{"formula": "HfCuIr2Co2Al2", "sg": "P-4m2, #115", "case": "(001) in-plane biaxial strain of +1.5%", "xc": "BLYP", "density of electronic states g(E) within roughly 0.2 eV on either side of the Fermi level [states/eV per atom]": 0.373}
{"formula": "ScRhGe", "sg": "P-62m, #189", "case": "uniaxially strained by +1.6% along [11-20]", "xc": "SevenNet-l3i5 (machine-learned potential)", "strain energy Es [meV atom⁻¹]": 1.473, "uniaxial stress (+ tensile, − compressive) [GPa]": 1.758}
{"formula": "CdZn3S3Se", "sg": "P3m1", "xc": "WC", "V/N [Å³ per atom]": 21.6}
{"formula": "PbMg2S3", "sg": "P3m1, #156", "xc": "GGA-PBEsol", "V/N [Å³ per atom]": 25.9}
{"formula": "Ba2MgUO6", "sg": "Fm-3m", "xc": "HSE06 hybrid DFT", "calculated VBM–CBM gap [eV]": 3.98}
{"formula": "SiC", "sg": "P3m1, #156", "case": "applied [11-20]–[0001] shear of +2.25%", "experiment": "unstrained SiC (6H, P63mc): hole mass = 1 m_e (single overall value)", "xc": "MVS", "hole effective mass (harmonic mean over directions) [m_0]": 0.586, "optical transition energy (median) [eV]": 8.392}
{"formula": "CISb", "sg": "Pmmn", "xc": "rev-vdW-DF2", "formation energy [eV per atom]": 1.29}
{"formula": "Ag2ZnSiS2Te2", "sg": "C2, #5", "xc": "HSE06 hybrid DFT", "ρ_calc [g cm⁻³]": 5.118, "⟨dNN⟩ [Å]": 2.393, "cell length a [Å]": 8.049, "b lattice parameter [Å]": 12.49, "c [Å]": 8.116, "∠(a, c) of the conventional cell [degrees]": 90.49}
{"formula": "V4Nb", "sg": "R-3m", "xc": "MACE-MPA-0 (machine-learned potential)", "modulus of rigidity (Hill average) [GPa]": 19.74, "VRH Young's modulus [GPa]": 56.88, "second-order elastic constant C11 [GPa]": 190.7, "second-order elastic constant C12 [GPa]": 128.7, "second-order elastic constant C13 [GPa]": 177.4, "second-order elastic constant C33 [GPa]": 216.3}
{"formula": "V2SnO6", "sg": "P-31m, #162", "case": "FM state", "xc": "LAK", "net magnetic moment μ [μB/atom]": 0.22}
{"formula": "TaCo2B4", "sg": "Immm", "xc": "SevenNet-0 (machine-learned potential)", "V/N [Å³ per atom]": 8.6}
{"formula": "Ba3NiNb2O9", "sg": "P-3m1, #164", "case": "-2.25% strain along the [11-20] axis, no transverse cell relaxation", "xc": "r2SCAN meta-GGA", "remark": "doubtful", "hole effective mass (harmonic mean over directions) [m_0]": 3.301}
{"formula": "C6N4", "sg": "P21/c, #14", "case": "at a pressure of 4 GPa", "xc": "HSE06+D3", "calculated smallest valence-to-conduction band gap at the same k-point [eV]": 2.785}
{"formula": "Sr2P2O5", "sg": "Immm, #71", "xc": "GGA-PBEsol", "V/N [Å³ per atom]": 19.4}
{"formula": "Nb2Ir3Ru3", "sg": "P-3m1, #164", "xc": "r2SCAN meta-GGA", "cell length a [Å]": 5.530, "c [Å]": 8.863, "ρ_calc [g cm⁻³]": 15.08, "⟨dNN⟩ [Å]": 2.712}
{"formula": "Ag3BiGa2Se6", "sg": "I-4", "xc": "r2SCAN meta-GGA", "remark": "doubtful", "hole effective mass (harmonic mean over directions) [m_0]": 1.030}
{"formula": "TaCo6Al5", "sg": "Cmmm, #65", "xc": "PET-OMat-S (machine-learned potential)", "V/N [Å³ per atom]": 12.2}
{"formula": "Rb2Hg3Ti2S8", "sg": "P-1, #2", "xc": "GGA-PBEsol", "formation energy [eV per atom]": -0.87}
{"formula": "ordered Hf0.5Zr0.5Si2C3", "sg": "Cm, #8", "xc": "DFT-LDA", "calculated smallest valence-to-conduction band gap at the same k-point [eV]": 0.390}
{"formula": "Co2Pd6Ni", "sg": "Fmmm, #69", "case": "(001) in-plane biaxial strain of +1.5%", "xc": "r2SCAN meta-GGA", "density of electronic states g(E) within roughly 0.2 eV on either side of the Fermi level [states/eV per atom]": 0.782, "spin polarization around the Fermi energy [%]": -57.19, "maximum spin magnetic moment on a single atom [μ_B]": 2.246, "strain energy Es [meV atom⁻¹]": 3.291, "average in-plane stress (tensile positive) [GPa]": 2.480}
{"formula": "C4H5F2NO2", "sg": "P21/c, #14", "case": "at a pressure of 3 GPa", "xc": "HSE06+D3(BJ)", "calculated VBM–CBM gap [eV]": 7.23}
{"formula": "TaSn3S2Se6", "sg": "P3m1", "xc": "mBEEF", "density of electronic states g(E) within roughly 0.4 eV on either side of the Fermi level [states/eV per atom]": 0.199}
{"formula": "Se3Te2", "sg": "Cc, #9", "case": "(001) in-plane biaxial strain of +1.2%", "xc": "rev-vdW-DF2", "largest Se–ligand distance in the first coordination shell [Å]": 2.641, "out-of-plane strain ε⊥ for the (001) orientation [%]": -0.388}
{"formula": "In2Al10AsP7Sb4", "sg": "Cm, #8", "xc": "GGA-PBEsol", "formation energy [eV per atom]": -0.28}
{"formula": "La3YBiSb3", "sg": "Amm2, #38", "xc": "HSE06 hybrid DFT", "density of electronic states g(E) within roughly 0.2 eV on either side of the Fermi level [states/eV per atom]": 0.073}
{"formula": "Sr2SnO4", "sg": "P42/ncm, #138", "case": "uniaxially strained by +1% along [001]", "xc": "rigid-ion Morse (force field)", "remark": "doubtful", "strain energy Es [meV atom⁻¹]": 0.762, "uniaxial stress (+ tensile, − compressive) [GPa]": 1.616}
{"formula": "CuSnBi", "sg": "R-3m, #166", "xc": "r²SCAN+rVV10", "remark": "doubtful: it includes the strain energy of another functional's geometry", "formation energy [eV per atom]": 0.11}
{"formula": "C5H8S3", "sg": "C2/c, #15", "xc": "r²SCAN+D3(BJ)", "remark": "doubtful", "hole effective mass (harmonic mean over directions) [m_0]": 2.715}
{"formula": "C4H10N2S4", "sg": "P21/c, #14", "xc": "rVV10", "CBM effective mass [m_0]": 1.40}
{"formula": "Mn2Cu9Sb", "sg": "P4/mmm, #123", "case": "at a pressure of 4.5 GPa", "xc": "GGA-PBEsol", "V/N [Å³ per atom]": 12.4}
{"formula": "MoRh6Sn", "sg": "P4/mmm, #123", "case": "biaxially strained by +2% in the (001) plane, cell otherwise fixed", "xc": "r2SCAN meta-GGA", "density of electronic states g(E) within roughly 0.2 eV on either side of the Fermi level [states/eV per atom]": 0.635, "strain energy Es [meV atom⁻¹]": 19.14, "average in-plane stress (tensile positive) [GPa]": 10.31}
{"formula": "Y4Au3Zn", "sg": "P4/mmm, #123", "xc": "r²SCAN+SOC", "density of electronic states g(E) within roughly 0.2 eV on either side of the Fermi level [states/eV per atom]": 0.542}